| crystal | system | functional | remark | result |
|---|---|---|---|---|
| Nb diffusion along the coincidence-site-lattice interface between Ru(0001) and Ti-terminated TiN(111) | matched at 16:13 surface cells, rotated by 13.9°, TiN strained by 0.3% and 0.3% | r²SCAN | this method missed its lab check; an idealized interface | activation energy for diffusion along [2-1-10] (including any defect formation energy) 4.16 eV; activation energy for diffusion along [01-10] (including any defect formation energy) 4.16 eV; activation energy difference relative to bulk diffusion, along the easiest direction -0.89 eV; activation energy in the easiest direction minus the bulk value, plus the segregation energy -1.08 eV |
| Ta impurity diffusion in bulk bcc-Mo | - | r²SCAN | this method missed its lab check | activation energy for diffusion (including any defect formation energy) 4.49 eV |
| H diffusion along the coincident-site Cu(111)/TaN(0001) heterointerface (N-terminated, WC-type TaN) | matched at 4:3 surface cells, rotated by 30°, TaN strained by -0.6% and -0.6% | r²SCAN | this method missed its lab check; an idealized interface | activation energy for diffusion along [-101] (including any defect formation energy) 0.92 eV; activation energy for diffusion along [1-21] (including any defect formation energy) 0.92 eV; activation energy difference relative to bulk diffusion, along the easiest direction 0.56 eV; activation energy in the easiest direction minus the bulk value, plus the segregation energy 0.00 eV |
| diffusion of Pt along the Cu(111)–β-Si3N4(0001) coincidence boundary | matched at 9:1 surface cells, rotated by 0°, Si3N4 strained by -0.3% and -0.3% | RPBE | the same calculation in r2SCAN missed its lab check; an idealized interface | activation energy for diffusion along [-101] (including any defect formation energy) 1.84 eV; activation energy for diffusion along [1-21] (including any defect formation energy) 1.84 eV |
| O impurity diffusion in bulk bcc-W | - | RPBE | the same calculation in r2SCAN missed its lab check | activation energy for diffusion (including any defect formation energy) 0.21 eV |
| Cl diffusion along the coincidence interface of Cu(001) with TiN(001) | matched at 13:9 surface cells, rotated by 33.7°, TiN strained by 1.5% and 1.5% | RPBE | the same calculation in r2SCAN missed its lab check; an idealized interface | activation energy for diffusion along [110] (including any defect formation energy) 0.64 eV; activation energy for diffusion along [-110] (including any defect formation energy) 0.64 eV |
| Hf diffusion in bulk hcp Ru | - | RPBE | the same calculation in r2SCAN missed its lab check | activation energy for diffusion (including any defect formation energy) 4.51 eV |
| Li transport along the coincidence interface of Rh(111) with α-Al2O3(0001), Al-terminated | matched at 3:1 surface cells, rotated by 30°, Al2O3 strained by -2.2% and -2.2% | GGA-PBEsol | the same calculation in r2SCAN missed its lab check; an idealized interface; the cell's two interfaces act on each other across the thin layer | activation energy for diffusion along [-101] (including any defect formation energy) 1.15 eV; activation energy for diffusion along [1-21] (including any defect formation energy) 1.15 eV; activation energy difference relative to bulk diffusion, along the easiest direction -2.64 eV; activation energy in the easiest direction minus the bulk value, plus the segregation energy -3.44 eV |
| H diffusion along the coincidence interface of Rh(111) with TiN(001) | matched at 16:11 surface cells, rotated by 4.3°, TiN strained by 2.4% and -0.8% | RPBE | the same calculation in r2SCAN missed its lab check; an idealized interface | activation energy for diffusion along [-101] (including any defect formation energy) 0.25 eV; activation energy for diffusion along [1-21] (including any defect formation energy) 0.25 eV; activation energy difference relative to bulk diffusion, along the easiest direction -0.12 eV; activation energy in the easiest direction minus the bulk value, plus the segregation energy -0.36 eV |
| B transport along the Σ5 (001) twist grain boundary in fcc Rh | - | GGA-PBEsol | the same calculation in r2SCAN missed its lab check; may depend on the cell's width | activation energy for diffusion along [-130] (including any defect formation energy) 1.47 eV |
| O diffusion along the coincidence-site-lattice interface between Mo(110) and N-terminated TiN(111) | matched at 14:13 surface cells, rotated by 0.8°, TiN strained by 0.2% and -2.7% | r²SCAN | this method missed its lab check; an idealized interface | activation energy for diffusion along [-111] (including any defect formation energy) 1.88 eV; activation energy for diffusion along [1-12] (including any defect formation energy) 1.88 eV |
| P diffusion along the coincidence interface of Ru(0001) with Si-terminated 3C-SiC(111) | matched at 4:3 surface cells, rotated by 30°, SiC strained by 1.4% and 1.4% | r²SCAN | this method missed its lab check; an idealized interface | activation energy for diffusion along [2-1-10] (including any defect formation energy) 2.53 eV; activation energy for diffusion along [01-10] (including any defect formation energy) 2.53 eV; activation energy difference relative to bulk diffusion, along the easiest direction -1.09 eV; activation energy in the easiest direction minus the bulk value, plus the segregation energy -2.11 eV |
| C diffusion along the coincidence-site-lattice interface between Cu(111) and Mo(110) | matched at 10:8 surface cells, rotated by 5.3°, Mo strained by 0.3% and -1.7% | RPBE | the same calculation in r2SCAN missed its lab check; an idealized interface | activation energy for diffusion along [-101] (including any defect formation energy) 0.98 eV; activation energy for diffusion along [1-21] (including any defect formation energy) 1.22 eV; activation energy difference relative to bulk diffusion, along the easiest direction -0.08 eV; activation energy in the easiest direction minus the bulk value, plus the segregation energy -2.17 eV |
| Pt diffusion along the coincidence interface of Cu(111) with Si-terminated 3C-SiC(111) | matched at 13:9 surface cells, rotated by 13.9°, SiC strained by -1.4% and -1.4% | RPBE | the same calculation in r2SCAN missed its lab check; an idealized interface | activation energy for diffusion along [-101] (including any defect formation energy) 1.91 eV; activation energy for diffusion along [1-21] (including any defect formation energy) 1.91 eV; activation energy difference relative to bulk diffusion, along the easiest direction -0.14 eV; activation energy in the easiest direction minus the bulk value, plus the segregation energy -0.62 eV |
| diffusion of zirconium atoms along the Σ9 coincidence-site-lattice symmetric tilt boundary (221)[1-10] in fcc copper | - | GGA-PBEsol | the same calculation in r2SCAN missed its lab check; may depend on the cell's width | activation energy for diffusion along [11-4] (including any defect formation energy) 1.88 eV; activation energy difference relative to bulk diffusion, along the easiest direction -0.68 eV; activation energy in the easiest direction minus the bulk value, plus the segregation energy -1.63 eV |
| C diffusion along the Σ9 (221)[1-10] symmetric tilt grain boundary in fcc Au | - | RPBE | the same calculation in r2SCAN missed its lab check | activation energy for diffusion along [1-10] (including any defect formation energy) 0.45 eV; activation energy for diffusion along [11-4] (including any defect formation energy) 0.61 eV; activation energy difference relative to bulk diffusion, along the easiest direction -0.04 eV; activation energy in the easiest direction minus the bulk value, plus the segregation energy -0.54 eV |
| Ir self-diffusion along the Σ11 (113)[1-10] symmetric tilt grain boundary in fcc Ir | - | GGA-PBEsol | the same calculation in r2SCAN missed its lab check | activation energy for diffusion along [1-10] (including any defect formation energy) 2.83 eV; activation energy for diffusion along [33-2] (including any defect formation energy) 4.16 eV; activation energy difference relative to bulk diffusion, along the easiest direction -1.88 eV |
| diffusion of B along the Rh(111)–β-Si3N4(0001) coincidence boundary | matched at 25:3 surface cells, rotated by 30°, Si3N4 strained by 2% and 2% | GGA-PBEsol | the same calculation in r2SCAN missed its lab check; an idealized interface | activation energy for diffusion along [-101] (including any defect formation energy) 1.32 eV; activation energy for diffusion along [1-21] (including any defect formation energy) 1.32 eV; activation energy difference relative to bulk diffusion, along the easiest direction -0.99 eV; activation energy in the easiest direction minus the bulk value, plus the segregation energy -1.86 eV |
| S diffusion along the coincident-site Rh(111)/TaN(0001) heterointerface (N-terminated, WC-type TaN) | matched at 16:13 surface cells, rotated by 13.9°, TaN strained by 1.5% and 1.5% | GGA-PBEsol | the same calculation in r2SCAN missed its lab check; an idealized interface | activation energy for diffusion along [-101] (including any defect formation energy) 2.08 eV; activation energy for diffusion along [1-21] (including any defect formation energy) 2.08 eV; activation energy difference relative to bulk diffusion, along the easiest direction -0.42 eV; activation energy in the easiest direction minus the bulk value, plus the segregation energy -1.66 eV |
| migration of molybdenum in the plane of the coincidence interface between Ir(111) and the Ti-terminated (111) face of TiN | matched at 16:13 surface cells, rotated by 13.9°, TiN strained by 0.8% and 0.8% | r²SCAN | this method missed its lab check; an idealized interface; metastable, as the host can rebuild around the defect | activation energy for diffusion along [-101] (including any defect formation energy) 4.13 eV; activation energy for diffusion along [1-21] (including any defect formation energy) 4.13 eV; activation energy difference relative to bulk diffusion, along the easiest direction -0.50 eV; activation energy in the easiest direction minus the bulk value, plus the segregation energy -0.27 eV |
| Si diffusion along the coherent interface of W(001) with TiN(001) | matched at 1:1 surface cells, rotated by 0°, TiN strained by 5.9% and 5.9% | RPBE | the same calculation in r2SCAN missed its lab check; an idealized interface | activation energy for diffusion along [010] (including any defect formation energy) 5.26 eV; activation energy for diffusion along [-100] (including any defect formation energy) 5.26 eV; activation energy difference relative to bulk diffusion, along the easiest direction 0.57 eV; activation energy in the easiest direction minus the bulk value, plus the segregation energy 0.35 eV |
| bulk diffusion of N in fcc Ag | - | r²SCAN | this method missed its lab check | activation energy for diffusion (including any defect formation energy) 0.63 eV |